Calculated properties

| Crystal | Case | Theory | Remark | Change in adsorption energy from the clean surface (positive if weaker) [eV] |
|---|---|---|---|---|
| C2H5* on Ru(0001) at an acac precoverage of 2.5 nm⁻² | 1.59 nm² cell, acac: acetylacetonate | RPBE//rev-vdW-DF2 | the same calculation in rev-vdW-DF2 missed its lab check on clean surfaces; the clean surface's cell may differ in width | 0.28 |